Computed values

Task: estimate the r2SCAN+rVV10 result for an anatase TiO2 supercell of 8 formula units with 1 Ti replaced by La and 1 H added interstitially (most favorable arrangement found, P1 symmetry, no external stress, a ≤ b in the ideal anatase frame) (remark: not checked against measurements; includes local shifts around the defects).
Answer: site-averaged Ti polar displacement δa 0.038 Å, mean Ti polar displacement ⟨ub⟩ 0.032 Å and average polar displacement of Ti along c 0.056 Å

Q: What does DFT-PBEsol give for anatase-phase TiO2 with 1 Pb substituted for Ti and 1 O atom removed in a cell of 16 formula units (most stable configuration found, fully relaxed, Pm symmetry, ideal anatase axes, a ≤ b) (remark: not checked against measurements; includes local shifts around the defects)?
A: The site-averaged Ti polar displacement δa is 0.025 Å, the mean Ti polar displacement ⟨ub⟩ is 0.000 Å and the average polar displacement of Ti along c is 0.030 Å.

Task: estimate the DFT (LDA) result for rutile TiO2 with 2 Ga for Ti and 2 Ta for Ti in 8 formula units (lowest arrangement found, stress-free, space group Imm2, the ideal rutile cell's axes a ≤ b) (remark: not checked against measurements; functionals disagree on whether it's polar; undoped rutile TiO2 comes out much too soft; includes local shifts around the defects).
Answer: site-averaged Ti polar displacement δa 0.000 Å, mean Ti polar displacement ⟨ub⟩ 0.000 Å and average polar displacement of Ti along c 0.036 Å

Q: What does r2SCAN+rVV10 give for perovskite SrTiO3 with 1 Y for Ti and 1 Nb for Ti in 4 formula units (lowest arrangement found, stress-free, space group P1, pseudocubic axes a ≤ b ≤ c) (remark: not checked against measurements; omits the quantum motion that keeps real SrTiO3 non-polar; includes local shifts around the defects)?
A: The site-averaged Ti polar displacement δa is 0.120 Å, the mean Ti polar displacement ⟨ub⟩ is 0.129 Å and the average polar displacement of Ti along c is 0.074 Å.

Q: What does DFT (LDA) give for perovskite-structured CaTiO3 ((001) film at +3% biaxial strain, space group Pmn21, pseudocubic axes a ≤ b) (remark: not checked against measurements)?
A: The site-averaged Ti polar displacement δa is 0.108 Å, the mean Ti polar displacement ⟨ub⟩ is 0.108 Å and the average polar displacement of Ti along c is 0.000 Å.

Q: What does DFT-PBEsol give for rutile TiO2 with 2 Ti replaced by Te in a supercell of 8 formula units (SQS, no configurational averaging, zero stress, space group: Cm, axes: ideal rutile cell, a ≤ b) (remark: not checked against measurements; undoped rutile TiO2 comes out much too soft; includes local shifts around the defects)?
A: The site-averaged Ti polar displacement δa is 0.016 Å, the mean Ti polar displacement ⟨ub⟩ is 0.016 Å and the average polar displacement of Ti along c is 0.132 Å.

Q: What does DFT (LDA) give for perovskite-structured SrTiO3 ((111) film at +3% biaxial strain, space group Cc, pseudocubic axes a ≤ b ≤ c) (remark: not checked against measurements; omits the quantum motion that keeps real SrTiO3 non-polar)?
A: The site-averaged Ti polar displacement δa is 0.094 Å, the mean Ti polar displacement ⟨ub⟩ is 0.068 Å and the average polar displacement of Ti along c is 0.073 Å.

Q: What does DFT (LDA) give for an anatase TiO2 supercell of 8 formula units with 1 Ti replaced by B and 1 H added interstitially (most favorable arrangement found, P1 symmetry, no external stress, a ≤ b in the ideal anatase frame) (remark: not checked against measurements; includes local shifts around the defects)?
A: The site-averaged Ti polar displacement δa is 0.012 Å, the mean Ti polar displacement ⟨ub⟩ is 0.007 Å and the average polar displacement of Ti along c is 0.038 Å.

Q: What does DFT (LDA) give for the Ruddlesden-Popper phase Sr3Ti2O7 with 1 Pb substituted for Sr in a cell of 2 formula units (stress-free, space group P1, the ideal Ruddlesden-Popper cell's axes a ≤ b) (remark: not checked against measurements; includes local shifts around the defects)?
A: The site-averaged Ti polar displacement δa is 0.003 Å, the mean Ti polar displacement ⟨ub⟩ is 0.032 Å and the average polar displacement of Ti along c is 0.011 Å.

Task: estimate the r2SCAN+rVV10 result for a periodic anatase TiO2/SiO2 (001) heterostructure (3 and 1 cation planes in turn, stress-free, space group C2, the ideal anatase cell's axes a ≤ b) (remark: not checked against measurements).
Answer: site-averaged Ti polar displacement δa 0.013 Å, mean Ti polar displacement ⟨ub⟩ 0.013 Å, average polar displacement of Ti along c 0.000 Å and ionic contribution to the polarization based on formal charges 2.0 μC/cm²

Task: estimate the DFT-PBEsol result for a perovskite-type SrTiO3/BaZrO3 superlattice with (110) interfaces (3 and 1 cation planes in turn, stress-free, space group Pmc21, pseudocubic axes a ≤ b) (remark: not checked against measurements; its symmetry isn't settled; omits the quantum motion that keeps real SrTiO3 non-polar).
Answer: site-averaged Ti polar displacement δa 0.000 Å, mean Ti polar displacement ⟨ub⟩ 0.000 Å and average polar displacement of Ti along c 0.167 Å

Task: estimate the r2SCAN+rVV10 result for rutile TiO2 with 1 Zr for Ti in 8 formula units ((101) film clamped to the lattice of MoO2, space group P1, the ideal rutile cell's axes) (remark: not checked against measurements; for one orientation of the dopants; undoped rutile TiO2 comes out much too soft; includes local shifts around the defects).
Answer: site-averaged Ti polar displacement δa 0.016 Å, mean Ti polar displacement ⟨ub⟩ 0.053 Å and average polar displacement of Ti along c 0.002 Å